InGaZnO$_4$ in P2/m, defect pair of a F substitutional on O and a Li substitutional on Zn, ordered-cation model, ground-state structure for each q / DD-r2SCAN (remark: the supercell may bias an open shell's anisotropy; not checked against measurements) / lowest eigenvalue of the elastic dipole tensor in charge state +1, with the Fermi level at the VBM (positive for lattice expansion) 1.5 eV / median eigenvalue of P$_{ij}$ for q = +1 and E$_F$ = E$_v$ (positive = lattice expansion) 1.8 eV / elastic dipole tensor, max. principal value (q = +1, E$_F$ at VBM, > 0 for expansion) 2.9 eV
diamond cubic Si, defect pair of a N interstitial and a N interstitial, charge 0, C2h symmetry, local vibrational mode: the 3rd highest of 8, shared by the defect's N and N / DFT (r2SCAN) / harmonic wavenumber shift Δν for double ¹⁵N-for-¹⁴N substitution of the defect's two nitrogen atoms -17.7 cm⁻¹
SiO$_2$(101) (α-cristobalite, 4.9 single silanols/nm²), band of the symmetric Si-O stretch of O bonded to two Si (mixed with the symmetric Si-C stretch of CH3 bonded to Si; rock of CH3 bonded to Si; one mode per cell) at the reacting site after the step O-H* + SiMe2(NMe2)2 → O-SiMe2(NMe2)* + HNMe2, supercell cross-section 1.6 nm² / DFT (PBEsol) (remark: not checked against measurements; the product may have lower forms; less sure, as it couples to atoms that were held; rough, from few k-points) / total in-plane IR intensity per cell (both components added) 56 km/mol
interstitial Ti inside the layer in free-standing monolayer InSe / r2SCAN+rVV10 (remark: the same atoms are lower as another defect; not checked against measurements) / binding energy of the free neutral atom to the sheet (positive if bound) 2.85 eV
clean Mo(110) surface, reaction MoO2Cl2 → MoO2Cl* + Cl* at a full inhibitor layer of 1,3-dimethylimidazol-2-ylidene (bound by IMe → C5H7N2* + ½ H2; 2.6 per nm²), 1.54 nm² supercell, gas pressure 10 Pa / transition-state theory on r2SCAN+rVV10 (remark: not checked against measurements; an unconfirmed saddle; the inhibitors move aside, over an unknown barrier; with estimated vibrations) / lg(r$_{net}$ / s⁻¹) per site, competing pathways excluded, T = 250 °C 4.2 / lg(r$_{net}$ / s⁻¹) per site, competing pathways excluded, T = 400 °C 4.2 / lg(r$_{net}$ / s⁻¹) per site, competing pathways excluded, T = 550 °C 4.1
atomic O adsorbed on 4H-SiC(0001), with one H on each top Si atom, coverage 1.02 per nm², reacted: OH (with H from the surface, on Si) / ωB97M-V//r2SCAN+rVV10 (remark: not checked against measurements; other products may be lower) / reactive chemisorption energy, gas-phase reference (negative = exothermic) -6.28 eV
(001) face of bare monoclinic HfO$_2$, ordered monolayer of the amine C4H11N (R-NH2 → RNH2*, R = butyl), Γ = 2.53 molecules nm⁻², 2/cell / BEEF-vdW on rev-vdW-DF2 geometries (remark: this kind of calculation missed its lab check; such changes were mostly too negative; includes a rearrangement of the surface) / work function shift ΔΦ on coating (vacuum-level step, excluding band bending) -1.85 eV
a-Si$_3$N$_4$ with 4.3 NH$_2$/nm² and 4.3 NH/nm², full inhibitor layer of pivalic acid (bound by tBuCOOH + NH2* → C5H9O2* + NH3), surface cell area 1.16 nm², 3.4 molecules nm⁻² / HSE06-D3(BJ)//r2SCAN+rVV10 (remark: r2SCAN+rVV10 missed its lab check on layers' densities and losses; one patch of a glass that a learned potential made; the slab has a lower form) / mean energy of reaction per molecule -0.61 eV / reaction energy of putting back the most weakly held molecule -0.30 eV
atomic O adsorbed on Ru(0001) precovered with 1.3 dmpd per nm², 1.59 nm² cell, dmpd: 2,4-dimethylpentadienyl / rev-vdW-DF2 (remark: this method missed its lab check on clean surfaces; the clean surface's cell may differ in width) / ΔE$_{ads}$ relative to the clean surface (positive = weaker adsorption) 0.04 eV
Er-doped polar orthorhombic ZrO$_2$ (Pca2₁) with Er on 6.25% of cation sites and charge-compensating vacancies on 1.56% of O sites, (111) film, +2% biaxial strain, Zr$_{30}$Er$_2$O$_{63}$ SQS cell, single domain, axis 1 = long axis, axis 3 ∥ P (fluorite reference) / DFT (r2SCAN) (remark: not checked against measurements) / 33 component of the piezoelectric stress tensor e -1.39 C/m² / 31 component of the piezoelectric stress tensor e -2.67 C/m² / 32 component of the piezoelectric stress tensor e -2.21 C/m² / 15 component of the piezoelectric stress tensor e -0.38 C/m² / 24 component of the piezoelectric stress tensor e 0.77 C/m²
aqueous cleavage of the Si-O bond of Si(OSiH3)2(CH3)-OSiH3 (a cluster model of a low-k organosilicate) by water (helped by H2PO4⁻), microsolvated by 3 extra waters, 1 mol/L etchant, associative route / ωB97M-V/SMD//B3LYP-D4 (remark: this method missed its lab check; in ωB97M-V/SMD it lies below a neighboring minimum, so is no barrier from that side) / ΔG(separated reactants → TS2) at 25 °C (H transfer) 75.4 kJ mol⁻¹
perovskite SrTiO3 with 1 Hf for Ti in 4 formula units, (111) film at -2% biaxial strain, space group P1, pseudocubic axes a ≤ b ≤ c / DFT (PBEsol) (remark: not checked against measurements; for one orientation of the dopants; the cell is polar, so this may be a frozen ferroelectric's response; omits the quantum motion that keeps real SrTiO3 non-polar; includes local shifts around the defects) / ionic polarisation (point-charge model, formal valences) 7.5 μC/cm²
amorphous In-Ga mixed oxide with a molar In-to-Ga ratio of 1:5, O atom (bonded to 3 Ga; 2.23 Å from the defect) at an O vacancy holding one H (charge +1; as H on metal; the missing O was bonded to 3 Ga; nearest metals Ga at 2.0 Å, Ga at 2.2 Å, Ga at 2.7 Å, Ga at 3.0 Å and Ga at 3.3 Å) / LAK on r2SCAN geometries (remark: such values missed their lab check; a learned potential made the glass; includes a lasting rearrangement of the glass) / C_Q(¹⁷O) 5.46 MHz
single Cu-for-W substitution 5.1 Å under the terminating Si plane of tetragonal WSi$_2$(112) / rev-vdW-DF2 (remark: this method missed its lab check on pure metals) / Cu_W defect formation energy with chemical potentials from solid Cu and solid W 2.33 eV